{"formula": "InGaAlP3", "sg": "P3m1", "case": "-1.5% uniaxial strain along [1-100]", "xc": "PET-OMAD-S (machine-learned potential)", "elastic strain energy [meV per atom]": 1.541, "uniaxial stress (tension positive) [GPa]": -1.480}
{"formula": "Na5Cl4Br", "sg": "R-3m", "case": "+2.4% biaxial strain in the (11-20) plane, other dimensions held", "xc": "PET-OMat-S (machine-learned potential)", "elastic strain energy [meV per atom]": 4.223, "avg. in-plane stress (+ = tension) [GPa]": 1.119}